Simulation summary

r²SCAN+rVV10 and r²SCAN predicts that Cd2SeS (P3m1, #156) has a square of the largest thickness-shear coupling factor k of 5.0 %, a largest thin-film piezoelectric coefficient e31,f of 0.42 C/m² and a maximum energy harvesting figure of merit of 2.1 GPa.

r²SCAN+rVV10 and r²SCAN predicts that BaAg2SiTeSe3 (P1, #1) has a square of the largest thickness-shear coupling factor k of 2.5 %, a largest thin-film piezoelectric coefficient e31,f of 0.37 C/m² and a maximum energy harvesting figure of merit of 1.2 GPa.

r2SCAN predicts that Ti2Pd2GaSb (I-42d, #122) has a square of the largest thickness-shear coupling factor k of 0.0 %, a largest thin-film piezoelectric coefficient e31,f of 0.11 C/m² and a maximum energy harvesting figure of merit of 0.05 GPa.

r²SCAN+U and HSE06 gives Co3TeO6 (R3) a square of the largest thickness-shear coupling factor k of 1.0 %, a largest thin-film piezoelectric coefficient e31,f of 0.33 C/m² and a maximum energy harvesting figure of merit of 1.3 GPa.

r2SCAN gives YCuSe2 (P3m1, #156) a square of the largest thickness-shear coupling factor k of 1.1 %, a largest thin-film piezoelectric coefficient e31,f of 0.23 C/m² and a maximum energy harvesting figure of merit of 0.36 GPa.

r²SCAN+U and HSE06 gives CuCrV4O12 (C2, #5) a square of the largest thickness-shear coupling factor k of 1.2 %, a largest thin-film piezoelectric coefficient e31,f of 0.27 C/m² and a maximum energy harvesting figure of merit of 0.95 GPa.

PBEsol+U predicts that CrTaNbO6 (P42nm, #102) has a square of the largest thickness-shear coupling factor k of 0.2 %, a largest thin-film piezoelectric coefficient e31,f of 0.29 C/m² and a maximum energy harvesting figure of merit of 0.38 GPa.

r2SCAN predicts that Bi6TiO8(PO4)2 (C2, #5) has a square of the largest thickness-shear coupling factor k of 8.4 %, a largest thin-film piezoelectric coefficient e31,f of 1.14 C/m² and a maximum energy harvesting figure of merit of 3.8 GPa.

r2SCAN gives Ga5P3Se2S (Pmm2) a square of the largest thickness-shear coupling factor k of 1.0 %, a largest thin-film piezoelectric coefficient e31,f of 0.17 C/m² and a maximum energy harvesting figure of merit of 0.32 GPa.

r²SCAN+rVV10 and PBEsol+U gives ZnMnIn4S8 (Cm, #8) a square of the largest thickness-shear coupling factor k of 1.2 %, a largest thin-film piezoelectric coefficient e31,f of 0.14 C/m² and a maximum energy harvesting figure of merit of 0.21 GPa.

r²SCAN+rVV10 and r²SCAN gives Cu2MgSiTe3S (Cm, #8) a square of the largest thickness-shear coupling factor k of 0.6 %, a largest thin-film piezoelectric coefficient e31,f of 0.15 C/m² and a maximum energy harvesting figure of merit of 0.2 GPa.

r2SCAN predicts that NaMg3Al6Si6O18(BO3)3(OH)4 (R3m) has a square of the largest thickness-shear coupling factor k of 1.8 %, a largest thin-film piezoelectric coefficient e31,f of 0.16 C/m² and a maximum energy harvesting figure of merit of 0.48 GPa.

r2SCAN predicts that Zn2PtO4 (P4322) has a square of the largest thickness-shear coupling factor k of 0.0 %, a largest thin-film piezoelectric coefficient e31,f of 0.02 C/m² and a maximum energy harvesting figure of merit of 0 GPa.

r2SCAN gives YBO2Te (Cmc21, #36) a square of the largest thickness-shear coupling factor k of 0.0 %, a largest thin-film piezoelectric coefficient e31,f of 0.05 C/m² and a maximum energy harvesting figure of merit of 0.05 GPa.

r2SCAN gives Sr3Ga3Ge2SbO14 (P321, #150) a square of the largest thickness-shear coupling factor k of 3.7 %, a largest thin-film piezoelectric coefficient e31,f of 0.57 C/m² and a maximum energy harvesting figure of merit of 3.3 GPa.

r2SCAN predicts that K2Zn2Si8O19 (C2, #5) has a square of the largest thickness-shear coupling factor k of 1.5 %, a largest thin-film piezoelectric coefficient e31,f of 0.22 C/m² and a maximum energy harvesting figure of merit of 0.94 GPa.

r²SCAN+U and HSE06 predicts that CaY2MoO6 (P1, #1) has a square of the largest thickness-shear coupling factor k of 2.3 %, a largest thin-film piezoelectric coefficient e31,f of 0.42 C/m² and a maximum energy harvesting figure of merit of 1.5 GPa.

r²SCAN+U and HSE06 predicts that MgW2O6 (Pmn21, #31) has a square of the largest thickness-shear coupling factor k of 10.4 %, a largest thin-film piezoelectric coefficient e31,f of 3.40 C/m² and a maximum energy harvesting figure of merit of 38.3 GPa.

r²SCAN+rVV10 and r²SCAN predicts that In2SiTe (I-42d) has a square of the largest thickness-shear coupling factor k of 0.7 %, a largest thin-film piezoelectric coefficient e31,f of 0.18 C/m² and a maximum energy harvesting figure of merit of 0.25 GPa.

r²SCAN+rVV10 and r²SCAN predicts that Cd4TeSe2S (I-42m, #121) has a square of the largest thickness-shear coupling factor k of 2.3 %, a largest thin-film piezoelectric coefficient e31,f of 0.23 C/m² and a maximum energy harvesting figure of merit of 0.6 GPa.

r2SCAN predicts that Zn2SnGeAs4 (I-4, #82) has a square of the largest thickness-shear coupling factor k of 0.2 %, a largest thin-film piezoelectric coefficient e31,f of 0.14 C/m² and a maximum energy harvesting figure of merit of 0.1 GPa.

r2SCAN predicts that AgGeBO4 (I-4) has a square of the largest thickness-shear coupling factor k of 1.9 %, a largest thin-film piezoelectric coefficient e31,f of 0.51 C/m² and a maximum energy harvesting figure of merit of 3.9 GPa.

r2SCAN predicts that Zr3Pd4Bi4 (I-42m, #121) has a square of the largest thickness-shear coupling factor k of 0.0 %, a largest thin-film piezoelectric coefficient e31,f of 0.02 C/m² and a maximum energy harvesting figure of merit of 0 GPa.

r2SCAN gives Be2Sn2As3P (C2, #5) a square of the largest thickness-shear coupling factor k of 0.1 %, a largest thin-film piezoelectric coefficient e31,f of 0.10 C/m² and a maximum energy harvesting figure of merit of 0.1 GPa.

r2SCAN gives LaYO2Te (I4mm, #107) a square of the largest thickness-shear coupling factor k of 20.3 %, a largest thin-film piezoelectric coefficient e31,f of 1.41 C/m² and a maximum energy harvesting figure of merit of 8.7 GPa.

r2SCAN gives La3AgGeS7 (P63, #173) a square of the largest thickness-shear coupling factor k of 3.6 %, a largest thin-film piezoelectric coefficient e31,f of 0.62 C/m² and a maximum energy harvesting figure of merit of 2.6 GPa.

r2SCAN predicts that Be2TeS (I-42d, #122) has a square of the largest thickness-shear coupling factor k of 1.5 %, a largest thin-film piezoelectric coefficient e31,f of 0.27 C/m² and a maximum energy harvesting figure of merit of 1.0 GPa.

r²SCAN+rVV10 and r²SCAN gives Ga4Sb3As (I-42m, #121) a square of the largest thickness-shear coupling factor k of 0.8 %, a largest thin-film piezoelectric coefficient e31,f of 0.24 C/m² and a maximum energy harvesting figure of merit of 0.4 GPa.

r²SCAN and HSE06 gives BaLaCuO4 (I4mm, #107) a square of the largest thickness-shear coupling factor k of 5.3 %, a largest thin-film piezoelectric coefficient e31,f of 1.04 C/m² and a maximum energy harvesting figure of merit of 4.2 GPa.

r²SCAN+U and HSE06 predicts that MnSc2SnO6 (R3, #146) has a square of the largest thickness-shear coupling factor k of 0.3 %, a largest thin-film piezoelectric coefficient e31,f of 0.30 C/m² and a maximum energy harvesting figure of merit of 0.68 GPa.

r2SCAN predicts that Li4Al3Ge3O12Br (P-43n, #218) has a square of the largest thickness-shear coupling factor k of 1.8 %, a largest thin-film piezoelectric coefficient e31,f of 0.19 C/m² and a maximum energy harvesting figure of merit of 0.74 GPa.

r2SCAN gives Mg(IO3)2 (P21, #4) a square of the largest thickness-shear coupling factor k of 29.3 %, a largest thin-film piezoelectric coefficient e31,f of 0.28 C/m² and a maximum energy harvesting figure of merit of 0.9 GPa.